First-principles data

HSE06 on r2SCAN geometries predicts that an O atom (bonded to 1 In, 1 Ga and 1 Zn; 2.66 Å from the defect) at an O vacancy (charge +2; the missing O was bonded to 1 In and 2 Zn; nearest metals Zn at 2.0 Å, In at 2.2 Å, Zn at 2.4 Å, Ga at 2.7 Å and Ga at 2.7 Å) in amorphous form of InGaZnO4 (remark: such values missed their lab check; a learned potential made the glass) has a ¹⁷O quadrupole coupling constant (C_Q) of 5.98 MHz.

r²SCAN gives an O atom (bonded to 1 In, 1 Ga and 2 Zn; 2.80 Å from the defect) at an O vacancy holding one H (charge +1; as H on metal; the missing O was bonded to 2 In and 2 Zn; nearest metals Zn at 2.0 Å, In at 2.3 Å, In at 2.3 Å, Zn at 3.0 Å and Zn at 3.1 Å) in amorphous multicomponent oxide with In, Ga and Zn cations in a mole ratio of 2:1:3 (remark: such values missed their lab check; a learned potential made the glass) a ¹⁷O quadrupole coupling constant (C_Q) of 2.65 MHz and an electric-field-gradient (EFG) asymmetry η of 0.40.

LAK on r2SCAN geometries predicts that an O atom (bonded to 4 Zn; 2.80 Å from the defect) at interstitial H (charge -1; as H on metal; nearest metals Zn at 1.7 Å, Zn at 1.8 Å, Zn at 2.4 Å, Zn at 3.0 Å and Zn at 3.3 Å) in amorphous indium zinc oxide with an atomic In:Zn ratio of 1:3 (remark: such values missed their lab check; a learned potential made the glass; it may ionize in a larger cell; usually not the lowest form at this charge) has a ¹⁷O quadrupole coupling constant (C_Q) of -2.68 MHz.

LAK on r2SCAN geometries gives an O atom (bonded to 1 Ga and 2 Zn; 3.04 Å from the defect) at an O vacancy with one H 3.8 Å away (charge -1; as H on metal; the missing O was bonded to 3 Ga; the metals nearest to the vacant site are Ga at 1.4 Å, In at 2.1 Å, Zn at 2.4 Å, Ga at 3.3 Å and Ga at 3.4 Å) in amorphous multicomponent oxide with In, Ga and Zn cations in a mole ratio of 1:3:2 (remark: such values missed their lab check; a learned potential made the glass; metals trap two of the electrons, and in HSE06 such forms are almost never as stable as charge +1) a ¹⁷O quadrupole coupling constant (C_Q) of 4.91 MHz.

LAK on r2SCAN geometries gives an O atom (bonded to 1 In and 2 Zn; 3.15 Å from the defect) at an O vacancy holding one H (charge -1; as H on metal; the missing O was bonded to 1 Ga and 2 Zn; nearest metals Zn at 1.6 Å, Ga at 1.6 Å, Zn at 2.6 Å, Zn at 2.7 Å and Zn at 3.4 Å) in amorphous multicomponent oxide with In, Ga and Zn cations in a mole ratio of 2:1:1 (remark: such values missed their lab check; a learned potential made the glass; it may ionize in a larger cell; metals trap two of the electrons, and in HSE06 such forms are almost never as stable as charge +1) a ¹⁷O quadrupole coupling constant (C_Q) of 3.69 MHz.

LAK on r2SCAN geometries gives an O atom (bonded to 4 In; 3.78 Å from the defect) at interstitial H (charge -1; as a hydroxyl; nearest metals In at 2.3 Å, In at 2.6 Å, In at 2.7 Å, In at 2.9 Å and In at 3.0 Å) in amorphous In2O3 (remark: such values missed their lab check; a learned potential made the glass; metals trap two of the electrons, and in HSE06 such forms are almost never as stable as charge +1; includes a lasting rearrangement of the glass) a ¹⁷O quadrupole coupling constant (C_Q) of 3.72 MHz.

r²SCAN gives an O atom (bonded to 2 Ga and 1 Zn at 1.81 to 2.27 Å) in amorphous Ga-Zn oxide (Ga:Zn = 1:1) (defect-free, quenched sample 7) (remark: such values missed their lab check; a learned potential made the glass; the sign means little, as η is near 1) a ¹⁷O quadrupole coupling constant (C_Q) of 4.50 MHz and an electric-field-gradient (EFG) asymmetry η of 0.95.

HSE06 on r2SCAN geometries gives an O atom (bonded to 2 In and 2 Zn; 3.83 Å from the defect) at interstitial H (charge +1; as a hydroxyl; nearest metals Ga at 2.4 Å, In at 2.6 Å, Zn at 2.9 Å, In at 3.1 Å and In at 3.2 Å) in amorphous In-Ga-Zn oxide (In:Ga:Zn = 5:1:6) (remark: such values missed their lab check; a learned potential made the glass) a ¹⁷O quadrupole coupling constant (C_Q) of 2.94 MHz.

HSE06 on r2SCAN geometries predicts that an O atom (bonded to 3 In and 1 Zn; 2.31 Å from the defect) at interstitial H (charge -1; as H on metal; nearest metals In at 1.8 Å, In at 2.2 Å, In at 2.8 Å, In at 3.0 Å and In at 3.3 Å) in amorphous In-Zn oxide (In:Zn = 5:1) (remark: such values missed their lab check; a learned potential made the glass; the structure isn't a minimum in HSE06; usually not the lowest form at this charge) has a ¹⁷O quadrupole coupling constant (C_Q) of 4.60 MHz.

HSE06 on r2SCAN geometries predicts that an O atom (bonded to 3 In and 1 Ga; 3.76 Å from the defect) at an O vacancy holding two H (charge 0; as two H on metals; the missing O was bonded to 4 In; nearest metals In at 2.1 Å, In at 2.2 Å, In at 2.4 Å, In at 2.6 Å and In at 3.8 Å) in amorphous multicomponent oxide with In, Ga and Zn cations in a mole ratio of 3:1:1 (remark: such values missed their lab check; a learned potential made the glass; the structure isn't a minimum in HSE06) has a ¹⁷O quadrupole coupling constant (C_Q) of -1.60 MHz.

HSE06 on r2SCAN geometries predicts that an O atom (bonded to 2 In and 2 Zn; 3.84 Å from the defect) at interstitial H (charge -1; as a hydroxyl; nearest metals Zn at 2.3 Å, Zn at 2.5 Å, In at 2.6 Å, In at 2.6 Å and In at 2.8 Å) in amorphous indium zinc oxide with an atomic In:Zn ratio of 1:2 (remark: such values missed their lab check; a learned potential made the glass; it may ionize in a larger cell; metals trap two of the electrons, and in HSE06 such forms are almost never as stable as charge +1; includes a lasting rearrangement of the glass) has a ¹⁷O quadrupole coupling constant (C_Q) of 3.14 MHz.

r²SCAN predicts that an O atom (bonded to 1 In, 1 Ga and 2 Zn; 3.25 Å from the defect) at interstitial H (charge -1; as H on metal; nearest metals Zn at 1.6 Å, Ga at 1.9 Å, Ga at 3.0 Å, Ga at 3.1 Å and Ga at 3.2 Å) in amorphous In-Ga-Zn oxide (In:Ga:Zn = 1:2:1) (remark: such values missed their lab check; a learned potential made the glass; usually not the lowest form at this charge) has a ¹⁷O quadrupole coupling constant (C_Q) of -2.69 MHz and an electric-field-gradient (EFG) asymmetry η of 0.05.

LAK on r2SCAN geometries predicts that an O atom (bonded to 3 In; 2.75 Å from the defect) at interstitial H (charge -1; as H on metal; nearest metals Zn at 1.7 Å, In at 2.1 Å, In at 3.0 Å, Zn at 3.3 Å and In at 3.9 Å) in amorphous indium zinc oxide with an atomic In:Zn ratio of 2:1 (remark: such values missed their lab check; a learned potential made the glass; usually not the lowest form at this charge) has a ¹⁷O quadrupole coupling constant (C_Q) of 4.42 MHz.

r²SCAN predicts that an O atom (bonded to 2 Ga and 1 Zn at 1.81 to 1.88 Å) in amorphous gallium zinc oxide with an atomic Ga:Zn ratio of 2:1 (defect-free, melt-quenched sample 5) (remark: such values missed their lab check; a learned potential made the glass) has a ¹⁷O quadrupole coupling constant (C_Q) of 4.07 MHz and an electric-field-gradient (EFG) asymmetry η of 0.70.

r²SCAN predicts that an O atom (bonded to 3 Ga at 1.80 to 2.01 Å) (the lower in coupling of 2 such) in amorphous Ga-Zn oxide (Ga:Zn = 5:1) (defect-free, quenched sample 6) (remark: such values missed their lab check; a learned potential made the glass) has a ¹⁷O quadrupole coupling constant (C_Q) of 4.25 MHz and an electric-field-gradient (EFG) asymmetry η of 0.59.

LAK on r2SCAN geometries predicts that an O atom (bonded to 2 Ga and 1 Zn; 3.17 Å from the defect) at an O vacancy holding one H (charge +1; as H on metal; the missing O was bonded to 1 In, 2 Ga and 1 Zn; nearest metals Ga at 2.0 Å, Zn at 2.1 Å, In at 2.3 Å, Ga at 2.4 Å and Ga at 3.4 Å) in amorphous multicomponent oxide with In, Ga and Zn cations in a mole ratio of 2:3:1 (remark: such values missed their lab check; a learned potential made the glass; includes a lasting rearrangement of the glass) has a ¹⁷O quadrupole coupling constant (C_Q) of 4.96 MHz.